| Compound | Symmetry | Case | Method | Theoretical bandgap [eV] | experiment |
|---|---|---|---|---|---|
| monoclinic Cd12Se9Te2S | Cm, monoclinic | - | HSE06@PBE | 1.29 | - |
| chalcopyrite CuGaTe2 | I-42d | - | PW91 | 0.26 | band gap = 1.24 eV (chalcopyrite) |
| orthorhombic InGaAlSb3 | Imm2, orthorhombic | - | GGA-PBEsol | 0.19 | - |
| (11-20) trigonal PbGeSi4 surface | P3m1, trigonal | 6.1 Å slab | r²SCAN | 0.00 | - |
| (010) orthorhombic PdCuSn2 surface | Pnnm, orthorhombic | 10.6 Å slab | RPBE | 0.00 | - |
| GaAl2As3 | I-4m2 | - | HSE | 2.09 | - |
| Sn3H | - | 2D sheet, outermost H replaced by Br | MS2 | 0.00 | - |
| (100) monoclinic KAgSb2S4 surface | C2, monoclinic | 17.1 Å slab | PBE+D4 | 1.26 | - |